DFT results

| crystal | space group | case | theory | remark | result |
|---|---|---|---|---|---|
| ZnSn2O5 | Cmcm | (100) surface, ending in ZnSn2O5 over ZnSn2O5, from the bulk band edges | r2SCAN | - | ionization energy 6.28 eV |
| ErNaO<sub>2</sub> | #15 | Cr incorporated on the Er sublattice, Wyck. 4e, frac. coords 0 0.31 0.25, defect's lowest-energy growth limit | r²SCAN with HSE06 band edges | - | formation energy with Fermi level in mid gap 1.02 eV |
| silver(I) selenite | #14 | Cd incorporated on the Ag sublattice, Wyckoff position 4e at (0.23, 0.08, 0.13) | DD-RSH-CAM | - | transition level above valence band (+1/-1) 4.04 eV; transition level below conduction band (+1/-1) 0.56 eV |
| zircon-type calcium chromate(VI) | - | (101) surface plane, outermost layer Ca, subsurface 2 O | r2SCAN | - | surface energy 0.63 J/m2 |
| Rb2SnCl6 | Fm-3m | (331) surface, ending in 2 Cl (out of RbCl3) over RbCl (out of RbCl3) and Sn | r²SCAN+rVV10 | - | surface energy 0.20 J/m2 |
| alpha-zinc diphosphide | #96 | C incorporated on the P sublattice, 8b position, fractional coordinates 0.01, 0.02, 0.37 | r²SCAN with HSE06 band edges | - | transition level above valence band (0/-1) 0.54 eV; transition level below conduction band (0/-1) 1.61 eV |
| monoclinic hafnium(IV) oxide | #14 | Ba incorporated on the Hf sublattice neighboring Ba incorporated on the Hf sublattice | PBE0 | the host may rearrange around Ba_Hf(0) | binding energy (positive if they attract) (Ba_Hf(0) + Ba_Hf(0) → Ba_Hf–Ba_Hf(0)) 1.98 eV |
| monoclinic zirconium(IV) oxide | - | migration of the In interstitial, q=+1 | HSE06 | - | migration barrier (within the (1 0 0) plane) 2.03 eV |